DFT results

Calculations on Sc3ZrPt12 (P4/mmm) with r2SCAN yield an Im ε_inter at ħω = 3 eV of 31 and an Im ε_inter at ħω = 5 eV of 8.9.

With r2SCAN, we obtain for Rh2Ta9S6 (P-62m) a small-sphere absorption in water over the 400–700 nm range of 13 μm²/μm³ and a small-sphere absorption in water over the 700–1350 nm range of 4.2 μm²/μm³.

With r2SCAN, we obtain for AcInPuO6 (P-31c) a m_n* parallel to the (001) plane of 17 m₀.

Calculations on europium(II,III) sulfide (I-43d) with HSE06 yield a calculated spin-resolved band gap (one channel) of 3.64 eV.

With r2SCAN+rVV10, we obtain for Hf2SbTe2 (R-3m) a Hf 5d PDOS at E_F (states/eV/Hf atom) of 0.61, a Sb 5s PDOS at E_F (states/eV/Sb atom) of 0.010, a Sb 5p PDOS at E_F (states/eV/Sb atom) of 0.080, a Te 5s PDOS at E_F (states/eV/Te atom) of 0.004 and a Te 5p PDOS at E_F (states/eV/Te atom) of 0.14.

Calculations on Na6CuCl8 (I4/mmm) with r2SCAN yield an electron effective mass m_n* (density of states) of 6.7 m₀, an effective DOS N_c (T = 300 K) of 4.3e+20 cm^-3, a CB1–CB2 separation within the CBM spin channel of 3.96 eV, an effective mass (holes) of 4.6 m₀, a m*_DOS,h of 4.7 m₀ and an effective density of states in the valence band at 300 K of 2.6e+20 cm^-3.

With r2SCAN shifted to the HSE06 gap, we obtain for Ag2CdTiS4 (I-42m) a n(0) of 2.58, an electronic part of the relative permittivity (ε_el) of 6.65, a refractive index at 589 nm of 2.90, a birefringence Δn at long wavelengths of 0.085, a birefringence Δn at 589 nm of 0.133 and a direct absorption edge (α = 1 μm⁻¹) of 2.46 eV.

Calculations on Sr3Cu2Ga9 (Immm) with r2SCAN yield an Im ε_inter at ħω = 3 eV of 15 and an Im ε_inter at ħω = 5 eV of 5.2.

Calculations on PdSn(BO3)2 (P-1) with HSE06 yield a calculated E_g^dir of 3.15 eV, a calculated band-gap energy (incl. SOC) of 3.08 eV and a calculated spin-orbit-corrected direct band-gap energy of 3.14 eV.

Calculations on Ba2PtZn6Al (R-3m) with r2SCAN yield an average imaginary part of the interband relative permittivity (800–2500 nm) of 41.

With r2SCAN, we obtain for V12Au3Ge (Pmmm) a V 3d PDOS at E_F (states/eV/V atom) of 1.01, an Au 5d PDOS at E_F (states/eV/Au atom) of 0.17, a Ge 4s PDOS at E_F (states/eV/Ge atom) of 0.017 and a Ge 4p PDOS at E_F (states/eV/Ge atom) of 0.13.

Calculations on Ti3Mn2Al3 (Immm) with r2SCAN yield a single-crystal elastic constant C11 of 154 GPa, a single-crystal elastic constant C12 of 83.7 GPa, a single-crystal elastic constant C13 of 75.6 GPa, a single-crystal elastic constant C22 of 144 GPa, a single-crystal elastic constant C23 of 70.8 GPa and a single-crystal elastic constant C33 of 127 GPa.

Calculations on C13H10O4S2 (P21/m) with r2SCAN+rVV10 shifted to the HSE06 gap yield a n(0) of 1.89, an electronic part of the relative permittivity (ε_el) of 3.56, a refractive index at 589 nm of 1.99, a birefringence Δn at long wavelengths of 0.540, a birefringence Δn at 589 nm of 0.726 and a direct absorption edge (α = 1 μm⁻¹) of 3.06 eV.

Calculations on Sc3NiZn (Cmcm) with r2SCAN yield a Sc 3d PDOS at E_F (states/eV/Sc atom) of 0.75, a Ni 3d PDOS at E_F (states/eV/Ni atom) of 0.44 and a Zn 3d PDOS at E_F (states/eV/Zn atom) of 0.015.

Calculations on BiCuMo2O8 (P1) with r2SCAN yield a dE_g/dP of -34.0 meV/GPa, a calculated volume deformation potential of the band gap a_V of 2.57 eV, a calculated a_V (lowest direct gap) of 1.57 eV and a B of 75.4 GPa.

Calculations on Sc3AsS2 (P-3m1) with r2SCAN yield a L* value of 57, a colour parameter a* of -8, a colour coordinate b* of -3 and a CIELAB chroma of 8.